DFT results

formula; symmetry; method; result
Ti2CuZn; Fm-3m; DFT-r2SCAN; "saturation magnetization 0.33 T; spin polarisation P(E_F) 15 %"
CaMnSiO₄(OH); P2₁2₁2₁; r²SCAN+U; saturation magnetization 0.50 T
Ti₂MnNiRh₂Al₂; P-4m2; DFT-r2SCAN; "saturation magnetization 0.028 T; spin polarisation P(E_F) -4 %"
NaCu2AmF8; I422; DFT-r2SCAN; saturation magnetization 0.30 T